HSEsol predicts that Ru10SiGe (No. 12) (remark: doubtful: the cell and its end members may not have kept one structure) has a mixing enthalpy with respect to Cmmm Ru5Si and Cmmm Ru5Ge of 1.842 meV/atom.